Computed values

At the transition-state theory on r2SCAN+rVV10 level, one Ar atom in a-SiOCN (11 at.% H, Si40O40N18C10H14 supercell) (at the bottleneck window of one cell, a ring made up of 11 Si, 2 C, 2 N and 7 O, centered 2.28 Å from the nearest atom of the guest-free glass, shortest contact r(Ar···H) = 2.42 Å) (remark: not checked against measurements; the glass is a bond-switching model; may hold only below about 10^5 Pa; uncertain by an order of magnitude or more; a real film may be far more permeable) shows a log₁₀ gas permeability in mol·m/(m²·s·Pa), that cell, dilute limit, 25 °C of -19.0.
According to r2SCAN+rVV10, one Sb atom on free-standing monolayer 1H-WSe2 with one W vacancy (remark: not checked against measurements; assumes that the spin changes freely; leaving the opening costs more) has a penetration barrier through the sheet from the most stable site of 2.52 eV.
At the B3LYP-D4/C-PCM level, the fifth transition state in the aqueous oxidation of the Ge-Si bond of Ge(OH)3-SiH3 (a cluster model of SiGe) by H2O2 (3 further explicit waters, etchant at 1 mol/L, multistep oxidation; at this point: Ge-O forms, O-O breaks and H transfer) shows a Ge–Si(leaving group) distance of 4.877 Å, a magnitude of the imaginary wavenumber of 466 cm-1, a bond-forming Ge–O distance of 2.138 Å and an attack angle relative to the bond to the leaving group of 104 °.
According to LAK on r2SCAN geometries, an In atom (bonded to 4 O and 1 H; to 5 O without the defect; 2.13 Å from the defect) at an O vacancy holding two H (charge 0; as two H on metals; the missing O was bonded to 3 In and 1 Zn; nearest metals Zn at 1.9 Å, In at 2.2 Å, In at 2.2 Å, In at 2.3 Å and Ga at 3.1 Å) in amorphous InGaZnO4 quenched at 3 K/ps (remark: such values missed their lab check, which had only other elements; a learned potential made the glass) has a C_Q(¹¹⁵In) of 183 MHz.
According to CCSD(T)//ωB97X-D3(BJ), gaseous TiCl2(OEt) (name: dichloro(ethoxo)titanium) (remark: not checked against measurements) has a vertical EA of 0.83 eV, an adiabatic electron affinity (AEA) of 1.19 eV and an anion vertical detachment energy of 1.68 eV.
At the r2SCAN-D4//ωB97X-D3(BJ) level, the gas-phase dissociative ionization e⁻ + AlMeI2 → AlI2 + CH3⁺ + 2 e⁻ (remark: not checked against measurements) shows a thermochemical threshold E_th(0 K) of 13.27 eV.
According to (RPA+rSE)@PBEsol//r2SCAN+rVV10, the reaction HCl(g) → HCl(surface, split or whole) on hydroxylated α-Al2O3(0001) (15.3 nm⁻² bridging OH) with 1.5 nm⁻² adsorbed HCl (1.37 nm² surface cell) (remark: not checked against measurements) has a mean reaction energy between zero coverage and this coverage of -0.72 eV.
According to ωB97X-D3(BJ), the saddle point for the gas-phase MoO2Cl2 + HCl → MoO(OH)Cl3 addition (via the spin-singlet route) has a H···Cl separation in the bond undergoing cleavage of 1.63 Å, a bond order (Mayer) of the H–Cl bond undergoing cleavage of 0.42, a r(Mo–Cl) for the bond being formed of 2.73 Å, a forming-bond Mo-Cl Mayer BO of 0.54, a r(H–O) for the bond being formed of 1.16 Å and a forming-bond H-O Mayer BO of 0.50.
According to ωB97M-V//PBE0-D3(BJ), the gas-phase reaction Sc2Cp4Cl2 → 2 ScCp2Cl (remark: not checked against measurements) has an enthalpy of dissociation at 298 K of 165.5 kJ mol⁻¹.
According to r2SCAN+rVV10//PBE0-D3(BJ), the gas-phase reaction Al(C2H5)Cl2 → AlCl2 + C2H5 (remark: not checked against measurements) has a ΔH_rxn at 298 K of 296.5 kJ mol⁻¹.
According to optB88-vdW//rev-vdW-DF2, an adlayer of Cp on Si-terminated HfSi(210) (axes b < c < a) (surface cell area 2.14 nm²) (remark: not checked against measurements; at best metastable in rev-vdW-DF2; a forced packing, past saturation; lies above a mixture of thinner and denser layers in rev-vdW-DF2) has an E_form per adsorbate (mean, 4.2 nm⁻², reference states CH4(g), H2(g)) of 5.11 eV.
At the ωB97M-V//r2SCAN+rVV10 level, the reaction La* + 3 F* → La vacancy + LaF3(g) at a top La atom (originally bonded to 9 F) on (0001) facet of LaF3 (1.33 nm² surface cell) (remark: not checked against measurements) shows an energy to desorb the etch product of 6.50 eV.